Calculated properties

Q: What does MACE-MPA-0 (machine-learned potential) give for tetragonal Fe2PtCo9 (space group P4/mmm)?
A: The lowest Γ-point phonon frequency excluding acoustic modes (imaginary reported as negative) is 87.31 cm-1.